## Al2BP3 (space group P3m1), 3 GPa
DFT-PBEsol results
lowest zone-center optical phonon frequency (negative if imaginary): 81.86 cm^-1
directionally averaged lattice thermal conductivity κL at 300 K: 34.08 W/(m·K)
in-plane (⊥ c) lattice thermal conductivity at 300 K: 35.85 W/(m·K)
c-axis phonon thermal conductivity κph at T = 300 K: 30.54 W/(m·K)
mean phonon thermal conductivity κph at 300 K, excluding phonon-isotope scattering: 34.26 W/(m·K)

## GaSeZr (space group P4/nmm)
DFT-HSE06 results
remark: without LO-TO splitting
highest Γ-point phonon frequency: 230 cm^-1